Compound & Symmetry & System & Method & Remark & Result \\
\hline
tetragonal BaScAs(1 0 1) slab & P4/nmm & 7.9 Å film & r²SCAN & - & electronic DOS in a window of about ±0.2 eV centered on the Fermi energy 1.125 states/eV per atom \\
orthorhombic Mg3MoN3(0 0 1) slab & Cmcm & 8.9 Å film & HSE06 & - & electronic DOS in a window of about ±0.2 eV centered on the Fermi energy 0.174 states/eV per atom \\
cubic MgMnRhPt(1 1 0) slab & F-43m & 4.3 Å film & LDA & - & electronic DOS in a window of about ±0.2 eV centered on the Fermi energy 0.831 states/eV per atom; near-E_F spin polarization 42.94 %; maximum local spin moment 3.387 μB \\
MgYAuAg & - & slab cut parallel to the (110) plane, about 7 Å thick, with In for the outermost Ag & LDA & - & electronic DOS in a window of about ±0.2 eV centered on the Fermi energy 0.681 states/eV per atom \\
monoclinic Ru2O5 & C2/m & - & BEEF-vdW & - & electronic DOS in a window of about ±0.2 eV centered on the Fermi energy 0.420 states/eV per atom \\
Ta3WRu2 & P4/mmm & (101) surface, 12.0 Å film & r²SCAN+SOC & - & electronic DOS in a window of about ±0.2 eV centered on the Fermi energy 0.719 states/eV per atom \\
rhombohedral Ti2Pt3Cu3 & R32 & - & r²SCAN+rVV10 & - & electronic DOS in a window of about ±0.2 eV centered on the Fermi energy 0.398 states/eV per atom \\
orthorhombic WSnS3Se(1 1 0) slab & Imm2 & 10.2 Å film & r²SCAN+SOC & - & electronic DOS in a window of about ±0.2 eV centered on the Fermi energy 0.338 states/eV per atom \\
orthorhombic Nb3CN2(0 0 1) slab & Immm & 9.4 Å film & PBEsol & - & electronic DOS in a window of about ±0.2 eV centered on the Fermi energy 0.481 states/eV per atom \\
CaAu2In2 & - & slab cut parallel to the (100) plane, about 9 Å thick (on the ordered crystal's own axes), with Ge for the outermost In & PBEsol & doubtful & electronic DOS in a window of about ±0.2 eV centered on the Fermi energy 0.565 states/eV per atom \\
hexagonal Hf3Ti2In3(10-10) slab & P63/mcm & 14.2 Å film & PBEsol & - & electronic DOS in a window of about ±0.2 eV centered on the Fermi energy 1.283 states/eV per atom \\
hexagonal AmCl3 & P63/m & - & GAM & doubtful & electronic DOS in a window of about ±0.2 eV centered on the Fermi energy 1.642 states/eV per atom; near-E_F spin polarization 100 % \\